Simulation summary

amorphous S-Se-As (40 at.% Se and 20 at.% As, balance S) was studied in r2SCAN+rVV10 (remark: a learned potential made the glass; its conductivities tend to be high), where its amorphous limit of thermal conductivity (Cahill–Pohl) at room temperature equals 0.27 W m⁻¹ K⁻¹, its Cahill-Pohl lower limit to the thermal conductivity at high T equals 0.27 W m⁻¹ K⁻¹, its longitudinal speed of sound equals 2.20 km/s and its transverse speed of sound equals 1.16 km/s.